(110)-oriented LaNiSi₂ surface in Cmcm by PET-MAD → adsorption energy of intact CH₄ from a machine-learned potential, with geometries optimized by the same potential -0.31 eV
(0001)-oriented Y₃Zr₂Sn₃ surface in P6₃/mcm by PET-MAD → adsorption energy of intact CH₄ from a machine-learned potential, with geometries optimized by the same potential -0.32 eV
YSc2 in P6/mmm, (10-11) surface by PET-MAD → adsorption energy of intact CH₄ from a machine-learned potential, with geometries optimized by the same potential -0.20 eV
(010)-oriented La₂NiC surface in Cmcm by PET-MAD → adsorption energy of intact CH₄ from a machine-learned potential, with geometries optimized by the same potential -0.18 eV
(0001)-oriented Co₁₈Au₂₀Ge₃ surface in P3̄ by PET-MAD → adsorption energy of intact CH₄ from a machine-learned potential, with geometries optimized by the same potential -0.12 eV